polar orthorhombic (Pca21) ZrO2 with Sc on 3.12% of the cation sites and Nb on 3.12% of the cation sites, stress-free, one quasi-random Zr30ScNbO64 cell
functional: HSE06 hybrid DFT
remark: not checked against measurements
calculated band gap (counting any defect levels): 4.77 eV

amorphous InGaZnO4 of low density (5.24 g/cm³), O atom (bonded to 2 In and 1 Zn; 3.89 Å from the defect) at an O vacancy holding two H (charge +2; as one H on metal and a hydroxyl; the missing O was bonded to 2 Ga and 1 Zn; nearest metals Ga at 1.8 Å, Zn at 2.0 Å, Ga at 2.7 Å, Zn at 3.1 Å and Zn at 3.6 Å)
functional: r2SCAN meta-GGA
remark: not checked against measurements; a learned potential made the glass; without the cell's charged background, about 0.2 eV higher per unit of positive charge; with the core hole its sign may differ
O 1s binding energy shift without final-state effects, relative to the O average in the defect-free film: -0.73 eV
O 1s binding energy shift in the initial-state approximation, relative to the same atom without the defect: 0.31 eV

Ni(PF3)4* on Al/Ni-terminated NiAl(110)
functional: rev-vdW-DF2
length of the Ni–P bond in the adsorbed state: 2.10 Å
length of the F–P bond in the adsorbed state: 1.58 Å

3C-gallium phosphide, technetium-on-gallium substitution, spin state with total moment 1 μB for defect charge +1 and 0 μB for defect charge 0
functional: DD-r2SCAN
remark: such barriers missed their lab check, and real ones can be far lower
classical barrier for hole capture at charge state 0 (configuration-coordinate diagram): 0.13 eV
Marcus activation energy for hole capture by the defect in charge state 0: 0.12 eV

a 3-atom Ru cluster on monolayer MoSe2, lowest form found, unreacted with the surface
functional: DFT (PBEsol)
remark: the same calculation in r2SCAN+rVV10 missed its lab check; rests on an intact structure that is metastable against reacting with the surface
single-atom removal energy, referenced to an isolated adatom on the surface: 2.57 eV

beta-silicon nitride, gallium-on-silicon substitution, q = -1, defect density 1×10²⁰ cm⁻³, without phonon-carrier scattering
functional: HSE06 (partly with r2SCAN force constants) + T-matrix and Boltzmann transport
remark: the same calculation in r2SCAN missed its lab check on dopants that give free carriers; the defect's scattering is probably a little low; this method makes the pure crystal's conductivity far too high
average defect scattering rate of 2 THz phonons from the force-constant difference alone: 0.17 ns⁻¹
average defect scattering rate of 3 THz phonons from the force-constant difference alone: 2.4 ns⁻¹
average defect scattering rate of 4 THz phonons from the force-constant difference alone: 3.8 ns⁻¹
average defect scattering rate of 6 THz phonons from the force-constant difference alone: 28 ns⁻¹
average defect scattering rate of 8 THz phonons from the force-constant difference alone: 87 ns⁻¹
average defect scattering rate of 12 THz phonons from the force-constant difference alone: 85 ns⁻¹

NiSi grain boundary (MnP structure type, asymmetric, 90°, planes (1 0 0)/(0 1 0))
functional: DFT (PBEsol)
remark: not checked against measurements
GB energy: 1.05 J m⁻²

amorphous SiN:H network in which H makes up 20% of the atoms (Si44N62H26 cell), reaction Si-N + NH3 → Si-NH2 + H-N of one molecule with one Si-N bond, at one 1.79 Å bond picked for a low transition state and for a low product, with the attacked Si bonded to 1 H and 3 N, and the leaving N to 1 H and 2 Si at angles of 109° and 136° to the bond, at the transition state
functional: r2SCAN+rVV10
remark: the glass is a bond-switching model
imaginary frequency (rest of the glass fixed): 1189 cm-1
leaving-group distance d(Si–N_lg) at the attacked Si: 2.09 Å
Si–N distance (attacked atom to the molecule's N): 1.88 Å
distance d(N–H) between the molecule's N and the H being transferred: 1.23 Å
separation between the departing nitrogen and the hydrogen being transferred: 1.38 Å